Simulation summary

At the r²SCAN+rVV10 with HSE06 band edges level, a vacancy on the Te sublattice in MoTe2 (P-6m2) (2g site at (0, 0, 0.4), under growth conditions most favorable to the defect) shows a formation energy with the Fermi level at midgap of 2.50 eV.

At the r2SCAN level, the (0001) surface plane of 1:2 ordered perovskite Ba3CaNb2O9 (terminated by a half layer of Ca, with Ba beneath) shows an outward shift δz of outer Ca atoms with respect to mid-slab of -0.17 Å.

At the r2SCAN level, the (001) surface plane of Sr6Sc2Al4O15 (C2) (terminated by a half layer of Sr, with O beneath, from the bulk band edges) shows an ionisation energy of 4.54 eV.

According to r2SCAN, the (10-11) surface of ScMgAu2Zn2 (P-3m1) (ending in half a plane of Sc over Zn) has a surface energy γ of 1.27 J/m2.